tetragonal Al2GaP2As (space group I-4m2), +1.5% strain applied along the [110] axis
functional: PBEsol+D3
strain-induced change in total energy: 1.192 meV/atom
uniaxial stress (+ tensile, − compressive): 1.244 GPa

chalcopyrite CuBSe2, (100) biaxial strain, ε_∥ = -4.5%, ε_⊥ = 0
functional: PBEsol
strain-induced change in total energy: 52.40 meV/atom
mean in-plane stress (negative in compression): -12.44 GPa

monoclinic PoCl (space group C2/m), +0.75% (001) biaxial strain
functional: LDA
remark: doubtful: it relaxed to a cell whose proportions differ from the given one's by over 8%
strain-induced change in total energy: 0.764 meV/atom
mean in-plane stress (negative in compression): 0.547 GPa

tetragonal CuSrSeF (space group P4/nmm), +2% strain applied along the [110] axis
functional: PBEsol
strain-induced change in total energy: 1.372 meV/atom
uniaxial stress (+ tensile, − compressive): 1.233 GPa

Cu2CdSnS2Se2 (space group C2), +1.5% biaxial strain in the (001) plane, other dimensions held
functional: LDA
strain-induced change in total energy: 4.717 meV/atom
mean in-plane stress (negative in compression): 2.316 GPa

monoclinic ZrTeS4 (space group P2/m), applied [100]–[010] shear of +1.8%
functional: rVV10
strain-induced change in total energy: 0.245 meV/atom
shear stress: 0.180 GPa

BaSi2 (space group P4332), -2% biaxial strain in the (111) plane
functional: SG4
strain-induced change in total energy: 8.947 meV/atom
mean in-plane stress (negative in compression): -2.989 GPa

RbBa2TaO5 (space group Immm), +1.6% biaxial strain in the (010) plane
functional: r2SCAN+D3(BJ)
strain-induced change in total energy: 5.757 meV/atom
mean in-plane stress (negative in compression): 3.217 GPa

Cu2NiSiO4 (space group P2/m), -1.6% uniaxial strain along [001]
functional: MACE-MPA-0 (machine-learned potential)
strain-induced change in total energy: 2.384 meV/atom
uniaxial stress (+ tensile, − compressive): -4.539 GPa

rhombohedral Si3Ge7 (space group R3m), +2% (0001) biaxial strain
functional: PET-OMat-S (machine-learned potential)
strain-induced change in total energy: 8.763 meV/atom
mean in-plane stress (negative in compression): 2.939 GPa

trigonal PbBaBO3Br (space group P3), -2.4% (0001) biaxial strain
functional: MACE-MPA-0 (machine-learned potential)
strain-induced change in total energy: 7.168 meV/atom
mean in-plane stress (negative in compression): -1.957 GPa

tetragonal Al4Co (space group I4/mmm), applied [110]–[001] shear of +1.12%
functional: PET-OMat-S (machine-learned potential)
strain-induced change in total energy: 0.081 meV/atom
shear stress: 0.184 GPa

zinc-blende beryllium selenide, applied [001]–[110] shear of +3.38%
functional: PBEsol
strain-induced change in total energy: 4.054 meV/atom
shear stress: 2.270 GPa

orthorhombic Zn3MgS3Se (space group Amm2), (001) biaxial strain, ε_∥ = -3%, ε_⊥ = 0
functional: LDA
strain-induced change in total energy: 19.79 meV/atom
mean in-plane stress (negative in compression): -5.507 GPa

triclinic VCsOBrCl3 (space group P1), (100) biaxial strain, ε_∥ = +2%, ε_⊥ = 0
functional: OFR2
strain-induced change in total energy: 1.463 meV/atom
mean in-plane stress (negative in compression): 0.520 GPa

orthorhombic indium tantalate (space group Cmmm), +3% (001) biaxial strain
functional: SCAN+rVV10
strain-induced change in total energy: 21.30 meV/atom
mean in-plane stress (negative in compression): 9.733 GPa

InAl2N3 (space group P-3m1), -0.8% uniaxial strain along [11-20]
functional: r2SCAN
strain-induced change in total energy: 0.842 meV/atom
uniaxial stress (+ tensile, − compressive): -3.289 GPa

KAg2SbSe4 (space group I-42m), +0.5% biaxial strain in the (100) plane
functional: r2SCAN
strain-induced change in total energy: 0.039 meV/atom
mean in-plane stress (negative in compression): 0.099 GPa

monoclinic Ga4SrO7 (space group C2/c), +0.75% strain applied along the [010] axis
functional: r2SCAN
strain-induced change in total energy: 0.301 meV/atom
uniaxial stress (+ tensile, − compressive): 0.912 GPa

monoclinic AuTlI2 (space group C2/m), -0.5% strain applied along the [001] axis
functional: PBEsol
strain-induced change in total energy: 0.040 meV/atom
uniaxial stress (+ tensile, − compressive): -0.070 GPa

orthorhombic disilicon dinitride oxide (space group Cmc2_1), applied [001]–[100] shear of +1.12%
functional: r2SCAN
strain-induced change in total energy: 0.296 meV/atom
shear stress: 0.715 GPa

GaAl3PAs3 (space group Amm2), +1.5% biaxial strain in the (001) plane
functional: r2SCAN
strain-induced change in total energy: 3.765 meV/atom
mean in-plane stress (negative in compression): 1.806 GPa

InGa3Te2S2 (space group P3m1), +3.38% shear strain between [1-100] and [11-20]
functional: r2SCAN+D3(BJ)
strain-induced change in total energy: 2.885 meV/atom
shear stress: 1.018 GPa

orthorhombic AcBr2I (space group Cmcm), ε = +3% along [010], all other strain components zero
functional: r2SCAN
strain-induced change in total energy: 2.538 meV/atom
uniaxial stress (+ tensile, − compressive): 0.662 GPa

NiCuSn4 (space group P4/mmm), +3.6% shear strain between [110] and [001]
functional: SevenNet-0 (machine-learned potential)
strain-induced change in total energy: 0.915 meV/atom
shear stress: 0.390 GPa

KSnS3 (space group P-1), -4.5% biaxial strain in the (001) plane
functional: r2SCAN
strain-induced change in total energy: 11.13 meV/atom
mean in-plane stress (negative in compression): -1.431 GPa

BiO2 (space group C2/c), +3% uniaxial strain along [001]
functional: r2SCAN
strain-induced change in total energy: 3.233 meV/atom
uniaxial stress (+ tensile, − compressive): 2.003 GPa

monoclinic GaB3Sb2As2 (space group Cm), +1% strain applied along the [010] axis
functional: PET-OMAD-S (machine-learned potential)
strain-induced change in total energy: 0.838 meV/atom
uniaxial stress (+ tensile, − compressive): 1.427 GPa

tetragonal Zn2Mg3Se5 (space group I-4m2), +3% strain applied along the [110] axis
functional: LDA+U
strain-induced change in total energy: 2.282 meV/atom
uniaxial stress (+ tensile, − compressive): 1.114 GPa

B3 magnesium selenide, (110) biaxial strain, ε_∥ = -2.25%, ε_⊥ = 0
functional: PET-MAD-S 1.6 (machine-learned potential)
strain-induced change in total energy: 9.461 meV/atom
mean in-plane stress (negative in compression): -2.623 GPa

trigonal W5Mo4 (space group P-3m1), applied [1-100]–[0001] shear of +4.5%
functional: EAM (force field)
strain-induced change in total energy: 14.62 meV/atom
shear stress: 6.536 GPa

Ni5Al (space group Cmmm), -4.5% uniaxial strain along [001]
functional: EAM (force field)
strain-induced change in total energy: 3.101 meV/atom
uniaxial stress (+ tensile, − compressive): -1.711 GPa